Compound & System & Theory & Remark & Oxygen-17 quadrupolar coupling C_Q [MHz] \\
\hline
amorphous InGaZnO4 & O atom (bonded to 2 In and 1 Ga at 1.93 to 2.18 Å), defect-free, quenched sample 7 & LAK on r2SCAN geometries & such values missed their lab check; a learned potential made the glass & 4.11 \\